First-principles data

Calculations on Li5Pt (P6/mmm) with r2SCAN yield a net spin moment of 0.0 μ_B/atom.
Calculations on YH2Br (R-3m) with HSE06 yield a calculated band gap of 2.4 eV.
Calculations on TbMg3 (Fm-3m) with r2SCAN (remark: 4f moments left out) yield a net spin moment of 0.0 μ_B/atom.
Calculations on KLaSiSe4 (P2_1) with r2SCAN+rVV10, averaged at 300 K yield a ⟨m_h*⟩ of 0.70 m0.
With a thermal average over PBEsol's bands (fitted to HSE06's, with spin-orbit coupling), we obtain for LiMg2AlTe4 (I-4) (carriers: holes) a HSE06 hole conductivity mass m*_cond of 0.903 m0.
Calculations on SrAl4O7 (C2/c) with DD-r2SCANH with spin-orbit coupling yield a bandgap difference (lowest direct − fundamental, DD-r2SCANH) of 0.00 eV.
With r2SCAN, we obtain for URuGe (Pnma) (spin-paired calculation) a calculated band gap of 0.0 eV.
With an optimally tuned hybrid (PBE-based, with a spin-orbit correction), we obtain for BiAlCl6 (P-31c) a calculated band gap indirectness (E_dir − E_g) from the optimally tuned hybrid of 0.08 eV.
Calculations on ZrSeS2 (Pm) (temperature: 300, mass of: Se, mass: 32.1) with Boltzmann equation in r2SCAN+rVV10, with Se's mass set to 32.1 yield a directionally averaged κ_L at 300 K from the r2SCAN phonon BTE with one element's mass altered of 4.26 W m-1 K-1, a largest eigenvalue of κ_lat (r2SCAN, phonon BTE, T = 300 K, one element's mass altered) of 7.80 W m-1 K-1, a lowest directional κ_L at 300 K (r2SCAN, phonon BTE, mass of one element altered) of 0.58 W m-1 K-1, a lattice thermal conductivity anisotropy κ_max/κ_min at 300 K with one element's mass changed (BTE, r2SCAN) of 13.35, an isotopically pure average lattice thermal conductivity at 300 K (r2SCAN, BTE, one element's mass changed) of 4.32 W m-1 K-1 and an average phonon linewidth-to-frequency ratio at 300 K from the r2SCAN Boltzmann transport equation with the mass of one element modified of 2.3 %.
With r2SCAN, we obtain for NdTiNbO6 (Pna2_1) (remark: without LO-TO splitting) a top zone-centre optical mode of 857 cm-1.
Calculations on Pt5HgSi (P4/mmm) with anisotropic Eliashberg theory in r2SCAN yield a T_c (anisotropic Eliashberg, r2SCAN) of 0.6 K.
Calculations on Rb4(TeO3)Te (P3m1) with r2SCAN yield a formation energy of -1.5 eV atom⁻¹.